Calculations on MnCr2O4 in #109 with GGA-PBEsol (remark: doubtful) yield a hole mass (harmonic mean over directions) of 3.579 m_e.

With rev-vdW-DF2, we obtain for ordered Al0.5Ga0.5N in #51 a formation energy of -0.61 eV/atom.

Calculations on TlYS2 in #166 with PET-OMat-S (machine-learned potential) (remark: without LO-TO splitting) yield a highest zone-center phonon frequency of 258 cm-1.

With PET-OMat-S+D3(BJ) (machine-learned potential), we obtain for ordered Sn0.5Ge2.5N4 in #166 a volume of 10.6 Å³/atom.